First-principles data

Q: What does PBEsol on rescaled r²SCAN geometries give for the N-N pair (interstitial N) in copper (Fm3̄m) (108-site supercell, N–N distance 2.74 Å, 2 shared host neighbors, each N coordinated by 6 Cu) (remark: not checked against measurements)?
A: The binding energy E_b (positive values indicate an attractive interaction) is -0.277 eV.

Task: estimate the RPBE on rescaled r²SCAN geometries result for the Si-H pair (Si on Al's site and interstitial H) in aluminium (Fm3̄m) (separated by 2.25 Å, 4 host atoms adjacent to both, 5 Al around H, 108-site supercell) (remark: not checked against measurements; takes r2SCAN's k-mesh correction, which is too large for this functional).
Answer: binding energy E_b (positive values indicate an attractive interaction) -0.161 eV

Task: estimate the RPBE on rescaled r²SCAN geometries result for the C-O pair (interstitial C and O off-centre on a vacant Ir site) in iridium (Fm3̄m) (108-site cell, pair separation 1.30 Å, no common host neighbours, C with 4 and O with 8 Ir neighbours) (remark: not checked against measurements; may include binding to the vacancy beside O; the interaction reaches far, so further shells and periodic images may matter).
Answer: binding energy E_b (positive values indicate an attractive interaction) 1.088 eV

Task: estimate the rev-vdW-DF2 on r²SCAN+rVV10 geometries result for single Ru atom on free-standing monolayer 1H-MoSe₂ with a V_MoSe6 vacancy complex (one Mo and its six Se neighbours missing) (remark: the same calculation in r2SCAN+rVV10 missed its lab check; includes a lasting relaxation of the sheet; the empty opening is metastable; a lower state that displaces an atom of the sheet isn't counted).
Answer: E_b at the lowest-energy site, relative to the free atom (positive = bound) 7.26 eV and energy change from an adatom on the pristine sheet to the most stable site -4.46 eV

Q: What does rev-vdW-DF2 on r²SCAN+rVV10 geometries give for one Mo atom on free-standing graphene with a single C vacancy whose 3 rim atoms are replaced by N (remark: the same calculation in r2SCAN+rVV10 missed its lab check)?
A: The E_b at the lowest-energy site, relative to the free atom (positive = bound) is 4.75 eV, the E_TS − E_free atom for penetration through the sheet is -2.27 eV, the energy change from an adatom on the pristine sheet to the most stable site is -4.40 eV and the energy relative to an adatom on the pristine sheet at the transition state for passing through is -1.92 eV.